We ran rMGGAC on trigonal TaWCo4 (P-3m1) and found that its mean density of states in a window of roughly ±0.4 eV centred on EF is 1.376 states/eV per atom.
When monoclinic MnF3 (C2/c) (parallel magnetic moments) is calculated with r2SCAN, the mean density of states in a window of roughly ±0.4 eV centred on EF is 0.151 states/eV per atom, the DOS spin polarization near EF is 100 % and the largest local spin magnetic moment μ_spin is 3.813 Bohr magnetons. In experiments on MnF3 (monoclinic, C2/c), the ordered moment is 4 μB (for Mn, neutron diffraction).
We ran LDA on trigonal Sc2In3YSb6 (P3m1) and found that its mean density of states in a window of roughly ±0.4 eV centred on EF is 0.477 states/eV per atom.
We ran r2SCAN on tetragonal La4Ni6Au2SiGe7 (I-42m) and found that its mean density of states in a window of roughly ±0.4 eV centred on EF is 0.530 states/eV per atom.
We ran r2SCAN on YRu3AlSn (P63/mmc) and found that its mean density of states in a window of roughly ±0.4 eV centred on EF is 1.045 states/eV per atom.
We ran r2SCAN on SrCu2O3 (Pmmn) (at 20 GPa) and found that its mean density of states in a window of roughly ±0.4 eV centred on EF is 0.284 states/eV per atom.
We ran TM on monoclinic MgAu2SiS2TeSe (Cc) and found that its mean density of states in a window of roughly ±0.4 eV centred on EF is 0.288 states/eV per atom.
When MgVF6 (C2/m) (C2/m order with 100% unlike pairs) is calculated with PBEsol, the mean density of states in a window of roughly ±0.4 eV centred on EF is 0.509 states/eV per atom, the DOS spin polarization near EF is 99.80 % and the largest local spin magnetic moment μ_spin is 0.833 Bohr magnetons.
We ran HSE06 on AuLi2 (Pnma) and found that its mean density of states in a window of roughly ±0.4 eV centred on EF is 0.252 states/eV per atom.
We ran LAK on orthorhombic Cu3Co4Ni5 (Pmm2) and found that its mean density of states in a window of roughly ±0.4 eV centred on EF is 0.796 states/eV per atom, its DOS spin polarization near EF is -67.70 % and its largest local spin magnetic moment μ_spin is 2.075 Bohr magnetons.
When rhombohedral MoWIr6Ge8 (R3) is calculated with HSE06, the mean density of states in a window of roughly ±0.4 eV centred on EF is 0.323 states/eV per atom.
When monoclinic Mg2Ta3O8 (C2/m) (fixed Mg2V3O8 cell) is calculated with r2SCAN (remark: doubtful: a missing or small moment may come from starting with too little spin, or none), the mean density of states in a window of roughly ±0.4 eV centred on EF is 0.214 states/eV per atom.